{"compound": "OH on Se's site in free-standing monolayer 1T-ZrSe2", "method": "DFT-HSE06", "remark": "a shallow level, mostly set by the cell's size; depends on the cell's size; one charge is never the lowest in HSE06 (negative U); such values missed their lab check", "transition level ε(+1/0) measured from the VBM [eV]": 1.03, "transition level ε(+1/0) measured down from the CBM [eV]": 0.18, "vacuum-aligned ε(+1/0) [eV]": -5.15}
{"compound": "1T-SnS₂ (monolayer, free-standing), defect: Au adatom", "method": "dielectric-dependent range-separated hybrid r²SCAN", "remark": "the defect holds the carrier little better than the perfect sheet does; such values missed their lab check", "transition level ε(+2/+1) measured from the VBM [eV]": -0.13, "transition level ε(+2/+1) measured down from the CBM [eV]": 3.71, "vacuum-aligned ε(+2/+1) [eV]": -8.15}
{"compound": "α-TeO₂", "space_group": "P4₁2₁2", "system": "antimony-on-tellurium substitution (Sb_Te)", "method": "G0W0@r²SCAN + r²SCAN relaxation energies", "remark": "the host's gap may be too narrow; not converged with the cell's size; not checked against measurements", "transition level ε(+1/-1) measured from the VBM [eV]": 1.27}
{"compound": "ordered Ga₀.₁₂₅Al₀.₈₇₅N", "space_group": "Cm", "system": "cobalt-on-aluminum substitution (Co_Al), an ordered alloy, on the 2a site with 4 N neighbours at a mean 1.90 Å", "method": "DD-RSH-CAM", "remark": "less sure for a partly filled d or f shell; this method missed its lab check", "transition level ε(+1/0) measured from the VBM [eV]": 0.47, "transition level ε(+1/0) measured down from the CBM [eV]": 5.51, "transition level ε(0/-1) measured from the VBM [eV]": 2.39, "transition level ε(0/-1) measured down from the CBM [eV]": 3.59}
{"compound": "substitutional Cr–S vacancy complex, with Cr at the W site, in freestanding monolayer 2H-WS₂", "method": "r²SCAN+rVV10 with spin–orbit coupling", "remark": "such values missed their lab check", "transition level ε(-1/-2) measured from the VBM [eV]": 2.46, "transition level ε(-1/-2) measured down from the CBM [eV]": -0.75, "vacuum-aligned ε(-1/-2) [eV]": -3.26}
{"compound": "ordered In₀.₇₅Al₀.₂₅As", "space_group": "P4̄3m", "system": "zirconium-on-indium substitution (Zr_In), an ordered alloy", "method": "HSE06 + a hydrogenic model with r²SCAN's band mass", "remark": "spin-orbit coupling matters here, and is left out; less sure for a partly filled d or f shell; this method missed its lab check", "transition level ε(+1/0) measured from the VBM [eV]": 1.04, "transition level ε(+1/0) measured down from the CBM [eV]": 0.00}
{"compound": "anosovite-type Ta₃N₅", "system": "copper-on-tantalum substitution (Cu_Ta), on the 8f site with 6 N neighbours at a mean 2.09 Å", "method": "r²SCAN with HSE06 band edges", "remark": "less sure for a partly filled d or f shell; this method missed its lab check", "transition level ε(+2/+1) measured from the VBM [eV]": 1.16, "transition level ε(+2/+1) measured down from the CBM [eV]": 1.11, "transition level ε(+1/-2) measured from the VBM [eV]": 1.20, "transition level ε(+1/-2) measured down from the CBM [eV]": 1.07, "transition level ε(-2/-3) measured from the VBM [eV]": 1.27, "transition level ε(-2/-3) measured down from the CBM [eV]": 1.00}
{"compound": "2H-MoTe₂", "space_group": "P6₃/mmc", "system": "antimony-on-molybdenum substitution (Sb_Mo)", "method": "DD-RSH-CAM", "remark": "this method missed its lab check", "transition level ε(+1/0) measured from the VBM [eV]": 0.23, "transition level ε(+1/0) measured down from the CBM [eV]": 0.91, "transition level ε(0/-1) measured from the VBM [eV]": 0.49, "transition level ε(0/-1) measured down from the CBM [eV]": 0.65}